DFT results

DFT-r2SCAN run on a-GaZnO (Ga:Zn = 1:5), Zn atom (bonded to 4 O; 3.22 Å from the defect) at an O vacancy holding one H (charge +1; as H on metal; the missing O was bonded to 1 Ga and 2 Zn; nearest metals Zn at 1.7 Å, Zn at 1.9 Å, Ga at 2.4 Å, Zn at 2.8 Å and Zn at 2.8 Å) (remark: not checked against measurements; a learned potential made the glass; without the cell's charged background, about 0.2 eV higher per unit of positive charge; with the core hole its sign may differ) finished: initial-state zinc 1s core-electron binding energy minus its mean value in the film without defects = -0.07 eV, initial-state Zn 1s core-level binding energy shift relative to the same atom in the defect-free structure = 0.07 eV